| Compound | Space group | System | experiment | Method | Remark | Calculated lowest direct band-gap energy E_dir [eV] |
|---|---|---|---|---|---|---|
| RuFeS₄ | P2/m | +1% (010) biaxial strain | - | GGA-PBE | - | 1.033 |
| MgHf₂O₅ | Cmcm | - | - | TPSS | - | 5.056 |
| InGaP2 | P-4m2 | on the lattice of InGaAs2 | unstrained Ga0.5In0.5P (alloy, F-43m): band gap 1.85 eV (direct) | GGA-PBE | doubtful: the gap is so narrow that the bands may be crossed or inverted | 0.016 |
| Pb2HfTiO6 | P4/mmm | - | - | HSE | doubtful: the step to a band edge, which was taken from another method's bands, may not hold here | 3.584 |